First-principles data

We ran r²SCAN+rVV10 on an inhibitor layer of benzenethiol (bound by PhSH → C6H5S* + ½ H2) on bare Cu(111) slab (surface cell area 1.48 nm²) (remark: this method missed its lab check on layers' densities and losses; the full layer is bonded otherwise than a lone molecule) and found that its areal density at saturation (limit: no sites left, or further molecules bound more than 1.2 eV less strongly than the first) is 5.4 molecules per nm².
We ran DFT-HSE06 on N on O's site in amorphous Ga-Zn oxide (Ga:Zn = 1:1) (at an O site originally bonded to Ga at 1.92 Å, Ga at 1.96 Å, Zn at 2.00 Å, Zn at 2.21 Å) (remark: a learned potential made the glass; not checked against measurements, and a related check on crystals missed; a single hole may be bound too weakly; one site in one model) and found that its trap depth Ec − Et (1+/0) is 1.96 eV, its trap depth Ec − Et (0/1-) is 1.73 eV, its trap level Et − Ev (1+/0) is 0.96 eV and its trap level Et − Ev (0/1-) is 1.19 eV.
When an Ag atom inserted into amorphous Ta2N (seeded in the largest open-volume sites and relaxed, site-averaged) is calculated with RPBE on r²SCAN geometries (remark: not checked against measurements; a learned potential made the glass), the dissolution energy relative to bulk Ag is 1.18 eV.
When the gas-phase dissociative electron attachment e⁻ + SnH2(OMe)2 → SnH(OMe)2⁻ + H is calculated with r²SCAN-D4//ωB97X-D3(BJ) (remark: not checked against measurements), the thermochemical threshold at 0 K is 0.45 eV.
We ran transition-state theory on PBE0-D3(BJ) on the gas-phase reaction BaEt2 → BaHEt + C2H4 (remark: not checked against measurements; the saddle lies below the separated products) and found that its log10 k∞ (s⁻¹) at 200 °C is 3.9, its log10 k∞ (s⁻¹) at 300 °C is 5.6 and its log10 k∞ (s⁻¹) at 400 °C is 6.8.
We ran DFT-r2SCAN on a Ga atom (bonded to 4 O; 3.51 Å from the defect) at an O vacancy (charge 0; the missing O was bonded to 1 In, 1 Ga and 2 Zn; nearest metals Ga at 1.6 Å, Zn at 1.8 Å, In at 2.2 Å, Zn at 2.6 Å and Ga at 3.5 Å) in reduced-density amorphous InGaZnO4 (ρ = 5.53 g cm⁻³) (remark: not checked against measurements; a learned potential made the glass; with the core hole its sign may differ) and found that its initial-state Ga 1s core-level binding energy shift relative to the Ga average in the defect-free film is 0.13 eV and its Ga 1s binding energy shift without final-state effects, relative to the same atom in the absence of the defect is -0.07 eV.
We ran harmonic transition-state theory on RPBE//rev-vdW-DF2 on the reaction Ni(EtCp)* → Ni(cyclo[C(CHCH3)CHCHCHCH])* + H* on Al/Ni-terminated NiAl(110) and found that its log10(kf/s⁻¹) at 200 °C is 2.0, its log10(kf/s⁻¹) at 300 °C is 3.9, its log10(kf/s⁻¹) at 400 °C is 5.3 and its common logarithm of the rate constant of the back reaction in s⁻¹ per site, at 300 °C and unit coverages is 11.0.
When a C atom (in C10H24MoN3; bonded to 3 H and C; one of 6 alike) of the adsorbed product of the step O-H* + Mo(NtBu)2(NMe2)2 → O-Mo(NtBu)2(NMe2)* + HNMe2 on α-Al2O3 (0001) (hydroxylated, bridging OH: 15.3 nm⁻²) (θ = 0.73 nm⁻²) is calculated with HSE06 ΔSCF on r²SCAN+rVV10 geometries (remark: not checked against measurements; the product may have lower forms), the core-level C 1s binding-energy shift (relative to C bonded to 3 H and C in gaseous Mo(NtBu)2(NMe2)2) is -0.58 eV.
When AlN, layered hexagonal, buckling suppressed by constraint, Nd dopant on 33.3% of cation sites (0 GPa, Al32Nd16N48 quasirandom supercell, single configuration) is calculated with r²SCAN+rVV10, the average QTAIM atomic charge of Al is 2.47 e, the average QTAIM atomic charge of Nd is 1.85 e and the average QTAIM atomic charge of N is -2.26 e.
We ran optB88-vdW//r²SCAN+rVV10 on the reaction C2H3O2* + H2 → AcOH + H* at a full inhibitor layer of acetic acid (bound by AcOH + OH* → C2H3O2* + H2O; 4.5 per nm²) on hydroxylated monoclinic ZrO2(-111), with 4.5 bridging OH per nm² (1.33 nm² cell) (remark: r2SCAN+rVV10 missed its lab check on layers' densities and losses) and found that its reaction energy with the products still adsorbed, referenced to the separated reactants is 0.96 eV, its overall energy change of reaction from isolated reactants to isolated products is 2.34 eV and its reaction energy for desorption of the gaseous product is 1.37 eV.
We ran HISS on one extra H2O molecule (intact or dissociated into two OH groups) in amorphous In-Ga-Zn-O (In:Ga:Zn = 4:2:3) (at a site beside a void where it rests at charge 0 as two hydroxyls, with O bonded to In at 2.19 Å, In at 2.19 Å, Ga at 2.29 Å, and O bonded to In at 2.13 Å, In at 2.16 Å, Fermi level at the conduction band minimum, against water vapour) (remark: a learned potential made the glass; not checked against measurements, and a related check on crystals missed; without dispersion; one site in one model) and found that its defect formation energy, q = 0 is -0.54 eV.
We ran rev-vdW-DF2 on Mo–Te divacancy in freestanding monolayer 2H-MoTe2 (remark: not checked against measurements) and found that its formation energy when neutral (from bcc Mo and solid Te) is 4.31 eV, its E_form of the neutral defect, Mo-rich is 4.05 eV and its E_form of the neutral defect, Te-rich is 3.78 eV.
When a restructured bare (001) surface of monoclinic HfO2 following uptake of 11.4 HF per nm² (1.05 nm² supercell) is calculated with r²SCAN+rVV10 (remark: a rebuilt layer, which a real surface needn't reach), the initial mean Bader charge of surface O later bonded to 1 added H is -1.25 e, the mean net atomic charge (Bader) after modification, surface O with 1 added H neighbors is -1.25 e, the ⟨d(O–Hf)⟩ of the intact back bonds before modification for surface O bonded to 1 of the added H atoms is 1.955 Å and the dbb(O–Hf), mean over intact back bonds, after modification, surface O bonded to 1 added H is 2.070 Å.
We ran DFT-PBEsol on the band of the antisymmetric Si-O stretch of O bonded to two Si (the lower in wavenumber of 2 such; one mode per cell) at the reacting site after the step O-H* + O-SiCl3* → (O)2SiCl2* + HCl (earlier: SiCl4 binds at O-H and loses Cl as HCl) on amorphous SiO2 with 4.1 OH per nm² (1.5 nm² cell) (remark: not checked against measurements; one small patch, and a learned potential made the glass; the product may have lower forms; rough, from few k-points) and found that its sum of the two in-plane components of the infrared intensity per cell is 190 km/mol.
We ran DFT-r2SCAN on an In atom (bonded to 6 O; 3.12 Å from the defect) at interstitial H (charge +1; as a hydroxyl; nearest metals Zn at 2.4 Å, Zn at 2.6 Å, Zn at 2.6 Å, Zn at 2.6 Å and Zn at 2.7 Å) in amorphous indium zinc oxide with an atomic In:Zn ratio of 1:2 (remark: such values missed their lab check, which had only other elements; a learned potential made the glass; the structure isn't a minimum in HSE06) and found that its quadrupole coupling constant C_Q of ¹¹⁵In is 162 MHz and its η (EFG) is 0.89.
When gaseous BMeF⁺ (singlet, cation of: fluoro(methyl)boron) is calculated with ωB97X-D3(BJ), the Hirshfeld charge of the boron atom is 0.66 e, the net Hirshfeld charge on the Me ligand is 0.30 e and the Hirshfeld charge of the fluorine atom is 0.04 e.
We ran DFT-PBEsol on 1L-NbOCl2 in the NbOI2-type phase (at +4% strain along the metal-oxygen chain axis with the other axis held, relaxed from a polar start) (remark: not checked against measurements) and found that its calculated bandgap is 1.11 eV.
We ran r²SCAN-D4//ωB97X-D3(BJ) on the gas-phase dissociation RhCp(thf) → RhCp + THF (thf: tetrahydrofuran) (remark: not checked against measurements) and found that its ΔE_diss(0 K) is 0.90 eV.
When the aqueous species WO(OH)5²⁻ (six-coordinate octahedral, total spin 1/2) is calculated with B3LYP-D4/C-PCM with 12 explicit outer waters, the average W=O bond length is 1.764 Å, the average W–OH bond length is 2.063 Å, the mean number of H-bonds donated by the solute to the outer waters is 4 and the average number of hydrogen bonds accepted from outer-sphere water molecules is 9.7.
When a N-site vacancy in beta-trisilicon tetranitride (lowest formation energy configuration for each q) is calculated with DFT-HSE06 (remark: not checked against measurements), the min eig(Pij), elastic dipole tensor, q = +1, EF − E_VBM = 0 (positive for expansion) is -5.0 eV, the elastic dipole P_mid (intermediate eigenvalue, positive for outward expansion of the crystal), charge +1, EF = VBM is -5.0 eV and the largest eigenvalue of the defect force-dipole tensor at charge +1, with the Fermi level at the valence band edge (positive when the defect expands the lattice) is -3.8 eV.
When Al-doped InGaZnO4 (R3m, 11.1% of Ga sites substituted, 1.4×10²¹ cm⁻³) (Ga/Zn layer-ordered crystal, periodic neutral dopants, pristine r2SCAN cell, no SOC) is calculated with DFT-r2SCAN (remark: not checked against measurements), the ratio of free-carrier concentration in the host bands to dopant concentration is 0.00.
We ran r²SCAN+rVV10 on rocksalt MgO with 4 Mg replaced by Be in a supercell of 16 formula units ((111) epilayer at +2% biaxial strain, single SQS cell of P1 symmetry) (remark: not checked against measurements; for one orientation of the dopants) and found that its O weight at the valence band maximum (VBM) is 0.97, its normalized projection of the CBM onto O atoms is 0.51, its normalized projection of the CBM onto Mg atoms is 0.35 and its normalized projection of the CBM onto Be atoms is 0.14.
We ran DFT-r2SCAN on an O atom (bonded to 2 Ga and 1 Zn; to 1 Ga and 2 Zn without the defect; 3.75 Å from the defect) at interstitial H (charge +1; as a hydroxyl; nearest metals Ga at 2.4 Å, Ga at 2.6 Å, Ga at 2.6 Å, Ga at 2.8 Å and Ga at 3.4 Å) in amorphous gallium zinc oxide with an atomic Ga:Zn ratio of 5:1 (remark: not checked against measurements; a learned potential made the glass; includes a lasting rearrangement of the glass; without the cell's charged background, about 0.2 eV higher per unit of positive charge; with the core hole its sign may differ) and found that its initial-state O 1s core-level binding energy shift relative to the O average in the defect-free film is 0.00 eV and its O 1s binding energy shift without final-state effects, relative to the same atom in the absence of the defect is 0.78 eV.
We ran r²SCAN+rVV10 on a free-standing (011) film of 8 cation layers cut from monoclinic (P21/c) Hf0.5Zr0.5O2 (Hf and Zr in alternate planes, in-plane lattice relaxed, with areas as cut, bare) (remark: not checked against measurements) and found that its mean nearest-neighbor cation–anion distance in cation layer 1 from the surface (two-face average) is 2.069 Å, its mean nearest-neighbor cation–anion distance in cation layer 2 from the surface (two-face average) is 2.127 Å, its mean nearest-neighbor cation–anion distance in cation layer 3 from the surface (two-face average) is 2.133 Å and its mean nearest-neighbor cation–anion distance in cation layer 4 from the surface (two-face average) is 2.136 Å.